First-principles data

DFT (PBE) gives the (001) surface of TiMo2Si6 (C222) (19.4 Å film) a density of states within about 0.2 eV of the Fermi level of 0.438 states/eV per atom.
DFT (PBE) predicts that the (100) WTiO4 surface (I-4m2) (t_film = 3.9 Å) has a density of states within about 0.2 eV of the Fermi level of 0.518 states/eV per atom.
DFT (PBEsol) gives the (100) NbMo surface (Cmmm) (t_film = 6.5 Å) a density of states within about 0.2 eV of the Fermi level of 1.922 states/eV per atom.
DFT (PBE) predicts that the (110) ZrTaC2 surface (P4/mmm) (t_film = 9.2 Å) has a density of states within about 0.2 eV of the Fermi level of 0.230 states/eV per atom.
DFT (PBE) gives the (11-20) delafossite PtCoO2 surface (t_film = 4.2 Å) a density of states within about 0.2 eV of the Fermi level of 0.808 states/eV per atom.
DFT (PBEsol) predicts that the (10-10) MnNbAs2 surface (P-3m1) (t_film = 6.2 Å) has a density of states within about 0.2 eV of the Fermi level of 0.558 states/eV per atom, a spin polarisation near the Fermi level of -21.71 % and a largest spin moment on one atom of 3.544 μB.
DFT (PBE) predicts that L12 Pt3Zn has a density of states within about 0.2 eV of the Fermi level of 0.818 states/eV per atom and a mean Fermi velocity of 4.618 10⁵ m/s.
DFT (PBE) predicts that the (001) surface of MnSe (Fm-3m) (10.2 Å film) has a density of states within about 0.2 eV of the Fermi level of 0.742 states/eV per atom, a spin polarisation near the Fermi level of -19.82 % and a largest spin moment on one atom of 3.848 μB.
optB88-vdW predicts that the (100) Pt3Ge2 surface (Cmcm) (t_film = 7.1 Å) has a density of states within about 0.2 eV of the Fermi level of 0.480 states/eV per atom.
WC predicts that the (110) rock-salt TiN surface (t_film = 4.5 Å) has a density of states within about 0.2 eV of the Fermi level of 0.541 states/eV per atom.
r2SCAN+rVV10 predicts that the (010) VWSi4 surface (Cmmm) (t_film = 11.7 Å) has a density of states within about 0.2 eV of the Fermi level of 0.540 states/eV per atom.
DFT (PBE) gives a 2D sheet of Pt2STe (R3m) (N = 2 layers) a density of states within about 0.2 eV of the Fermi level of 0.517 states/eV per atom.
DFT (PBE) predicts that the (100) ε-Ag3Sn surface (t_film = 7.2 Å) has a density of states within about 0.2 eV of the Fermi level of 0.304 states/eV per atom.
DFT (PBE) gives the (010) CrFeTe2 surface (Imm2) (t_film = 17.1 Å) a density of states within about 0.2 eV of the Fermi level of 0.791 states/eV per atom, a spin polarisation near the Fermi level of -13.34 % and a largest spin moment on one atom of 3.393 μB.
AM05 gives the (010) InSn surface (C2/m) (t_film = 11.3 Å) (remark: doubtful: the average over energy may be far from the value at the Fermi level itself, and can even change the other way) a density of states within about 0.2 eV of the Fermi level of 0.518 states/eV per atom.
r2SCAN meta-GGA gives the (101) CuAl2-type AgIn2 surface (t_film = 6.7 Å) a density of states within about 0.2 eV of the Fermi level of 0.458 states/eV per atom.